Computed values

| Formula | Symmetry | Case | Theory | Remark | Result |
|---|---|---|---|---|---|
| N-doped amorphous In-Zn-O (one N_O, In:Zn = 2:1) | - | at an O site originally bonded to Zn at 1.98 Å, In at 2.12 Å, In at 2.12 Å, In at 2.59 Å, Fermi level at the conduction band minimum, against ½N2 and ½O2 | r2SCAN meta-GGA | a learned potential made the glass; not checked against measurements, and a related check on crystals missed; a single hole may be bound too weakly; one site in one model | formation energy (charge 0) 4.73 eV |
| polar Pca2₁ Hf0.5Zr0.5O2 with cation-site fractions of 12.5% Gd and 12.5% Nb | - | stress-free, one quasi-random Hf12Zr12Gd4Nb4O64 cell, uniform polarization reversal with oxygen crossing the cation planes, through Pbcm | DFT-LDA | the same calculation in r2SCAN+rVV10 missed its lab check; real films switch at far lower fields | intrinsic coercive field from the path's steepest slope (forward) 15.1 MV/cm; intrinsic coercive field from the path's steepest slope (backward) 16.1 MV/cm |
| 2H-WS2 | P63/mmc | I on S's site | HSE06 hybrid DFT | this method missed its lab check on levels | emission width at 300 K (hole capture at charge 0) 0.19 eV |
| the gas-phase reaction Ru(MeCp)(dmpd) → Ru(MeCp) + dmpd | - | dmpd: 2,4-dimethylpentadienyl | PBE0-D3(BJ) | not checked against measurements | bond dissociation enthalpy at 298 K 496.0 kJ/mol; reaction entropy at 298 K and 1 bar 224 J/(mol K) |